Sr2HfZrO6 (space group P4/mcc) / GGA-PBE (remark: doubtful: it includes the strain energy of another functional's geometry) / energy of formation: -3.4 eV/atom
rutile-type ZrO2 (space group P42/mnm) / GGA-PBEsol / energy of formation: -3.5 eV/atom; vs expt.: ZrO2 (phase not stated): formation enthalpy -1080 kJ/mol (298 K)
ThInTe (space group P4/nmm) / TPSS (remark: doubtful: it includes the strain energy of another functional's geometry) / energy of formation: -0.8 eV/atom
paraelectric LiNbO3 (space group R-3c) / DFT-LDA (remark: doubtful: it includes the strain energy of another functional's geometry) / energy of formation: -2.9 eV/atom; vs expt.: LiNbO3 (R3c): formation enthalpy -1338 kJ/mol
TaMoS₂Se₂ (space group P3m1, no. 156) / vdW-DF-C09 (remark: doubtful: it includes the strain energy of another functional's geometry) / energy of formation: -1.0 eV/atom
Si₂CGe (space group P3m1, no. 156) / rev-vdW-DF2 / energy of formation: 0.3 eV/atom
MoTaC₂ (space group R3̄m, no. 166) / GGA-PBE (remark: doubtful: it includes the strain energy of another functional's geometry) / energy of formation: -0.3 eV/atom
Li₄SiCS₆ (space group C2, no. 5) / r2SCAN+D4 (remark: doubtful: it includes the strain energy of another functional's geometry) / energy of formation: -0.9 eV/atom
LiNbO3-type ZnGeO₃ (space group R3c, no. 161) / GGA-PBE (remark: doubtful: it includes the strain energy of another functional's geometry) / energy of formation: -1.5 eV/atom
ordered Sn₀.₃Si₀.₇ (space group Imm2, no. 44) / GGA-PBE (remark: doubtful: it includes the strain energy of another functional's geometry) / energy of formation: 0.1 eV/atom
Nb₂MoN₃ (space group P3̄m1, no. 164) / SevenNet-l3i5 (machine-learned potential) (remark: doubtful: it relaxed to a cell whose proportions differ from the given one's by over 8%) / energy of formation: -0.6 eV/atom
Pb2AlNbO6 (space group P4/mmm) / GGA-PBE (remark: doubtful: it includes the strain energy of another functional's geometry) / energy of formation: -2.3 eV/atom
BiSbTe₃ (space group C2/m, no. 12) / PBE+D3(BJ) / energy of formation: -0.1 eV/atom
Li₄Ag₃InS₄ (space group P4̄3m, no. 215) / MACE-MPA-0 (machine-learned potential) / energy of formation: -0.6 eV/atom
Te₂MoO₉ (space group Cmmm, no. 65) / r²SCAN (remark: doubtful: it includes the strain energy of another functional's geometry) / energy of formation: -1.3 eV/atom
Al3PAs2 (space group P3m1) / SevenNet-l3i5 (machine-learned potential) / energy of formation: -0.5 eV/atom